Calculated properties

Within r²SCAN, an O atom (bonded to 1 Ga and 3 Zn; 2.92 Å from the defect) at an O vacancy with one H 2.2 Å away (charge -1; as H on metal; the missing O was bonded to 1 Ga and 3 Zn; the metals nearest to the vacant site are Ga at 1.5 Å, Zn at 1.7 Å, Zn at 1.8 Å, Zn at 2.0 Å and Ga at 3.3 Å) in gallium zinc oxide (amorphous, 1 Ga per 1 Zn) (remark: not checked against measurements; a learned potential made the glass; metals trap two of the electrons; without the cell's charged background, about 0.2 eV higher per unit of positive charge; with the core hole its sign may differ) is found to have an initial-state O 1s binding-energy shift (relative to its element's mean in the defect-free film) of -0.47 eV and an initial-state O 1s binding-energy shift (relative to the same atom without the defect) of 0.03 eV.
An O atom (bonded to 1 Ga and 3 Zn; 2.84 Å from the defect) at an O vacancy holding one H (charge -1; as H on metal; the missing O was bonded to 1 Ga and 3 Zn; nearest metals Zn at 1.8 Å, Zn at 1.9 Å, Zn at 1.9 Å, Ga at 2.3 Å and Zn at 3.2 Å) in amorphous Ga-Zn oxide (Ga:Zn = 1:2) was studied in r²SCAN (remark: not checked against measurements; a learned potential made the glass; metals trap two of the electrons, and in HSE06 such forms are almost never as stable as charge +1; without the cell's charged background, about 0.2 eV higher per unit of positive charge; with the core hole its sign may differ), where its initial-state O 1s binding-energy shift (relative to its element's mean in the defect-free film) equals -0.09 eV and its initial-state O 1s binding-energy shift (relative to the same atom without the defect) equals -0.10 eV.